Computed values

* SnGeSb₂S₅ (R3m): vdW-DF3-opt1 formation enthalpy -0.37 eV atom⁻¹
* Zr2Co2BiSb (P-4m2), 1 + 1 superlattice: DFT-PBEsol formation enthalpy -0.66 eV atom⁻¹
* tin(IV) oxide (Cc): hybrid DFT (HSE06) formation enthalpy -1.30 eV atom⁻¹ [experiment: SnO2 (tetragonal, P42/mnm): formation enthalpy = -580.7 kJ/mol, or -2.006 eV/atom (298 K)]
* Zn₂Ag₃Ca (P6/mmm): BEEF-vdW (remark: doubtful: it includes the strain energy of another functional's geometry) formation enthalpy -0.14 eV atom⁻¹
* Ga₂AlIn₃P₆ (C2/m): DFT (r2SCAN) formation enthalpy -0.10 eV atom⁻¹
* TlRb₂NaCl₆ (R-3): DFT (r2SCAN) formation enthalpy -1.72 eV atom⁻¹
* Sn₃C₆Si (R3m): DFT-PBEsol formation enthalpy 0.98 eV atom⁻¹
* Zr₃Se₂ (I4/mmm): LAK (remark: doubtful: it includes the strain energy of another functional's geometry) formation enthalpy -1.11 eV atom⁻¹
* Rh₂SbAsSe₂ (P2₁): hybrid DFT (HSE06) formation enthalpy -0.77 eV atom⁻¹
* In₂Pt₂LaB (P4/mmm): SOGGA formation enthalpy -0.48 eV atom⁻¹
* InCu₂Ba₂ (Immm): rev-vdW-DF2 formation enthalpy -0.19 eV atom⁻¹
* Al₂AsSb (P3m1): PET-OMAD-S (machine-learned potential) formation enthalpy -0.24 eV atom⁻¹